First-principles data

crystal  case  functional  remark  isotropic ⁶⁷Zn hyperfine coupling constant [MHz]  smallest-magnitude ⁶⁷Zn A-tensor principal component [MHz]  zinc-67 principal hyperfine parameter A of intermediate magnitude [MHz]  principal ⁶⁷Zn HFCC (largest in magnitude) [MHz]
amorphous ternary oxide containing indium and zinc in a mole ratio of 1 to 1  Zn atom (neighbours O at 1.95, 1.99, 2.04 and 2.09 Å; nearest metal Zn at 2.80 Å; 2.08 Å from the defect) at an O vacancy (charge +1; the missing O was bonded to 2 In and 1 Zn; nearest metals In at 2.0 Å, Zn at 2.1 Å, In at 2.2 Å, In at 3.1 Å and In at 3.3 Å)  HSE06 on r2SCAN geometries  not checked against measurements; a learned potential made the glass; it may ionize in a larger cell; the isotropic part lacks core polarization; this form is never the stable one in HSE06  18.1  15.8  16.2  22.2
amorphous In-Zn oxide (In:Zn = 1:3)  Zn atom (neighbours O at 1.95, 1.98, 2.01 and 2.34 Å; nearest metal Zn at 2.79 Å; 2.11 Å from the defect) at an O vacancy (charge +1; the missing O was bonded to 1 In and 3 Zn; nearest metals In at 1.9 Å, Zn at 2.0 Å, Zn at 2.1 Å, Zn at 2.3 Å and Zn at 3.4 Å)  LAK on r2SCAN geometries  not checked against measurements; a learned potential made the glass; it may ionize in a larger cell; the isotropic part lacks core polarization; this form is never the stable one in HSE06  33.2  30.7  31.3  37.7